Calculated properties

WSi2 (I4/mmm), Ni migration by the interstitial mechanism by RPBE on r2SCAN geometries (remark: not checked against measurements; may not be converged with the cell's size; a lower path may be missing) → highest saddle-point energy along the Ni diffusion path relative to bulk Ni 5.43 eV
cubic Ta (Im-3m), migration of the Si interstitial by PBEsol on r2SCAN geometries (remark: not checked against measurements) → highest saddle-point energy along the Si diffusion path relative to bulk Si 2.95 eV